DFT results

Cu2ScMg (space group Fm-3m, no. 225), Cd substituting for Mg (Cd_Mg), site fraction 1/8 by HSE12s -> mean density of states in a window of roughly ±0.4 eV centred on EF 0.546 states/eV per atom
Fe6PtPdNi2 (space group P4mm) by WC -> mean density of states in a window of roughly ±0.4 eV centred on EF 0.956 states/eV per atom, spin polarization around the Fermi energy -40.45 %, maximum local spin moment 2.775 μ_B
Mg3Ag3Sn (space group P63/m), neutral Mg vacancy, 28-atom cell by GGA-PBEsol -> mean density of states in a window of roughly ±0.4 eV centred on EF 0.298 states/eV per atom
GaPt3Sc4 (space group R-3m, no. 166), neutral vacancy on the Pt sublattice (V_Pt) (8-fold site), cell size N_atoms = 32 by optB86b-vdW -> mean density of states in a window of roughly ±0.4 eV centred on EF 0.667 states/eV per atom
MgRhIn2 (space group Cmcm) by HSE06 hybrid DFT -> mean density of states in a window of roughly ±0.4 eV centred on EF 0.298 states/eV per atom
GaAuHf4N2 (space group P-6m2, no. 187), Al substituting for Ga (Al_Ga), site fraction 1/4 by GGA-PBEsol -> mean density of states in a window of roughly ±0.4 eV centred on EF 0.389 states/eV per atom
Ta2NbIr (space group P42/mmc), Pt substituting for Ir, 1 in 8 by r2SCAN+D3(BJ) -> mean density of states in a window of roughly ±0.4 eV centred on EF 0.613 states/eV per atom
GaAlLa2 (space group Cmcm, no. 63) by DFT-LDA -> mean density of states in a window of roughly ±0.4 eV centred on EF 0.654 states/eV per atom
TaNb2MoAs8 (space group Pm) by revTPSS -> mean density of states in a window of roughly ±0.4 eV centred on EF 0.341 states/eV per atom
Ti4N (space group Pm-3m, no. 221), F substituting for N (F_N), with 12.5% fluorine by optPBE-vdW -> mean density of states in a window of roughly ±0.4 eV centred on EF 1.016 states/eV per atom
TaW5Mo3 (space group P-1) by HSE06 hybrid DFT -> mean density of states in a window of roughly ±0.4 eV centred on EF 0.339 states/eV per atom
MoNbS3Se (space group P1, no. 1) by HSE06+D3(BJ) -> mean density of states in a window of roughly ±0.4 eV centred on EF 0.383 states/eV per atom
Sn2Ni9W (space group P4/mmm, no. 123), Zn substituting for Sn (Zn_Sn), site fraction 1/8 by r2SCAN meta-GGA -> mean density of states in a window of roughly ±0.4 eV centred on EF 0.713 states/eV per atom
Cu2Lu2O5 (space group C2/m, no. 12) by r2SCAN meta-GGA -> mean density of states in a window of roughly ±0.4 eV centred on EF 0.229 states/eV per atom
AlNb2TaB8 (space group P6/mmm, no. 191), C substituting for B (C_B) (site 2 of 2), site fraction 1/32 by vdW-DF-cx -> mean density of states in a window of roughly ±0.4 eV centred on EF 0.263 states/eV per atom
Al6Pd4Ca (space group P-6m2, no. 187), neutral vacancy on the Al sublattice (V_Al) (12-fold site), cell size N_atoms = 33 by r2SCAN meta-GGA -> mean density of states in a window of roughly ±0.4 eV centred on EF 0.360 states/eV per atom
Ta3Hf2Ge4 (space group P21/c, no. 14) by DFT-LDA -> mean density of states in a window of roughly ±0.4 eV centred on EF 0.375 states/eV per atom
ZnPtSr (space group P4/nmm, no. 129), neutral Sr-on-Zn antisite defect (Sr_Zn), cell size N_atoms = 24 by v2-sregTM -> mean density of states in a window of roughly ±0.4 eV centred on EF 0.380 states/eV per atom
D019 SnNi3, Au substituting for Sn (Au_Sn), site fraction 1/6 by r2SCAN meta-GGA -> mean density of states in a window of roughly ±0.4 eV centred on EF 1.140 states/eV per atom
Zr2V3Cr (space group R-3m), Ta substituting for V, 1 in 12 by r2SCAN meta-GGA -> mean density of states in a window of roughly ±0.4 eV centred on EF 1.336 states/eV per atom
Al2NiIr2MnTi2 (space group P-4m2, no. 115), Ru substituting for Ir (Ru_Ir) (site 1 of 2), site fraction 1/8 by HSE06 hybrid DFT -> mean density of states in a window of roughly ±0.4 eV centred on EF 0.239 states/eV per atom
Co3Rh3Mo2 (space group P-6m2, no. 187), Cu substituting for Co (Cu_Co), site fraction 1/9 by HSE03 -> mean density of states in a window of roughly ±0.4 eV centred on EF 0.514 states/eV per atom, spin polarization around the Fermi energy -0.61 %, total magnetization of the cell 13.78 μ_B, maximum local spin moment 2.060 μ_B
Ni3Pd2Mn2Fe (space group P2/m, no. 10) by GGA-PBEsol (remark: not the ground state) -> mean density of states in a window of roughly ±0.4 eV centred on EF 0.953 states/eV per atom, spin polarization around the Fermi energy -33.11 %, Voigt–Reuss–Hill shear modulus 78.83 GPa, Hill-averaged Young's modulus 206.4 GPa, largest normal-mode wavenumber at the simulation cell's Brillouin-zone center 297.6 cm⁻¹, maximum local spin moment 3.475 μ_B
V3S4 (space group P63/m, no. 176), Te substituting for S (Te_S) (4-fold site), site fraction 1/16 by HSE06 hybrid DFT -> mean density of states in a window of roughly ±0.4 eV centred on EF 0.268 states/eV per atom
ScY2La3Te6 (space group C2/m, no. 12), neutral Sc-on-Y antisite defect (Sc_Y), cell size N_atoms = 36 by GGA-PBEsol -> mean density of states in a window of roughly ±0.4 eV centred on EF 0.677 states/eV per atom
Al4Zr2C5 (space group R-3m) by HISS -> mean density of states in a window of roughly ±0.4 eV centred on EF 0.077 states/eV per atom
GaV2B (space group R3m, no. 160) by r2SCAN meta-GGA -> mean density of states in a window of roughly ±0.4 eV centred on EF 0.468 states/eV per atom
TaSn4Se10 (space group P-3m1), neutral Se vacancy (site 5 of 5), 45-atom cell by r2SCAN+D3(BJ) (remark: doubtful: the cells may differ in a second way, such as a distortion that only some of them made, so their differences needn't come from the stated change) -> mean density of states in a window of roughly ±0.4 eV centred on EF 0.147 states/eV per atom
UNI, neutral vacancy on the N sublattice (V_N) in a sheet, cell size N_atoms = 24 by GGA-PBEsol (remark: doubtful) -> mean density of states in a window of roughly ±0.4 eV centred on EF 1.633 states/eV per atom, spin polarization around the Fermi energy 91.07 %
In5Ni (space group I4/mcm, no. 140) by N12 -> mean density of states in a window of roughly ±0.4 eV centred on EF 0.368 states/eV per atom
Mg8Ca (space group I4/mmm, no. 139), Zn substituting for Mg (Zn_Mg) (next to 1 Ca and 11 Mg), site fraction 1/24 by r2SCAN meta-GGA -> mean density of states in a window of roughly ±0.4 eV centred on EF 0.444 states/eV per atom
Pt5Se9Te (space group P3m1, no. 156), neutral vacancy on the Se sublattice (V_Se) (site 2 of 9), cell size N_atoms = 60 by MS-B86bl -> mean density of states in a window of roughly ±0.4 eV centred on EF 0.265 states/eV per atom